Calculated properties

According to RPBE//rev-vdW-DF2, Zn(C<sub>2</sub>H<sub>5</sub>)<sub>2</sub>* dissociation into Zn(C<sub>2</sub>H<sub>5</sub>)* and C<sub>2</sub>H<sub>5</sub>* on F-precovered Rh(111) (9.9 F/nm²) (1.01 nm² cell) (remark: only an estimate, as no saddle converged; a reactant or product has no intact minimum) has an energy of the transition state relative to the gas-phase reactant of -1.60 eV.

According to rev-vdW-DF2, Mo((CH<sub>3</sub>)<sub>3</sub>CN)2Cl<sub>2</sub>* → Mo((CH<sub>3</sub>)<sub>3</sub>CN)2Cl* + Cl* over Mo(110) at 14.3 preadsorbed Al per nm² (1.75 nm² cell) (remark: this method missed its lab check on clean surfaces' barriers) has an energy of the transition state relative to the gas-phase reactant of -2.51 eV.

At the RPBE//rev-vdW-DF2 level, the reaction Ir(EtCp)(chd)* → Ir(chd)* + (EtCp)* on Ir(211) precovered with 7.7 NH per nm² (1.82 nm² cell, chd: 1,3-cyclohexadiene) shows an energy of the transition state relative to the gas-phase reactant of 2.45 eV.

At the RPBE//rev-vdW-DF2 level, the reaction Ru(Me-amd)2(CO)2* → Ru(Me-amd)2(CO)* + CO* on Ru(0001) precovered with 5.7 NH per nm² (1.59 nm² cell, Me-amd: N,N'-dimethylacetamidinate) shows an energy of the transition state relative to the gas-phase reactant of 1.19 eV.

At the rev-vdW-DF2 level, the reaction AlH3(N(CH3)3)* → AlH3* + N(CH3)3* on Al-terminated RuAl(100) precovered with 22.3 Ru per nm² (1.07 nm² cell) (remark: this method missed its lab check on clean surfaces' barriers; the layer has a lower arrangement that the search missed; the program warned about an electronic state; the layer is metastable) shows an energy of the transition state relative to the gas-phase reactant of -3.99 eV and an energy of the transition state less that on the clean surface, both relative to the gas of -2.63 eV.